First-principles data

Compound  Symmetry  Functional  Remark  Alloy formation enthalpy from the Cmcm parent compounds YRe2SiC and YRe2SiB [meV per atom]
Y2Re4Si2BC  C2/m, #12  MACE-MPA-0 (machine-learned potential)  doubtful: the cell and its end members may not have kept one structure  -8.146